formula, symmetry, measured, functional, remark, result
Ba4Sr4PbFe4Hf2O16Br6, Pmna, -, r2SCAN+U, -, largest atomic moment 3.82 μB; magnetisation 0.00 T; lead of parallel spins over the best other order -167 meV per magnetic atom
monoclinic Pt4AsS7, P2/m, -, r2SCAN, -, density 7.48 g/cm³; energy above competing phases 28 meV/atom; cohesive energy 4.30 eV/atom
tetragonal Ge2TeSe2, P4/nmm, -, vdW-DF3-opt2, -, volume 25 Å³ per atom
orthorhombic Na2HgGeS4, Pmn21, -, "r2SCAN, without spin-orbit coupling, over all directions", -, electron effective mass 0.28 electron masses
monoclinic Ag2CdSiTe3S(11-2) slab, Cm, -, r2SCAN+rVV10, -, surface energy 0.4 J/m²
hexagonal Cu3Sn2Sb, P63/mmc, -, r2SCAN, -, density 8.07 g/cm³; energy above competing phases 22 meV/atom; cohesive energy 3.44 eV/atom; states at Fermi level 0.37 per eV per atom
hexagonal molybdenum dioxide, P63/mmc, MoO2 (P21/c): density = 6.47 g/cm³ (given as specific gravity), r2SCAN+D4, -, density 6.24 g/cm³; energy above competing phases 90 meV/atom
L12 Fe3Ga, -, -, "r2SCAN, for the best-conducting or the mean polarisation", above a zero of ε1 at 0.45 eV that is too damped to count, energy of the lowest plasmon for the best-conducting or the mean polarisation 18.13 eV